Computed values

Compound	Symmetry	Case	Theory	Remark	Result
BaLi₄Y₄	I4/mmm, tetragonal	-	SevenNet-0 (machine-learned potential)	without LO-TO splitting	highest Γ-point phonon frequency 222 cm-1
1T-Li₂NiO₂	-	all spins aligned parallel	DFT (r2SCAN)	-	maximum atom-resolved spin moment 1.606 μ_B
La5As4Bi	I4/mmm	-2% uniaxial strain along [110]	DFT (PBEsol)	-	cell volume per atom 29.4 Å³ per atom
Zr6GaP2	P-62m	-	hybrid DFT (HSE06)	-	density of states within about 0.2 eV of the Fermi energy 0.216 states/eV per atom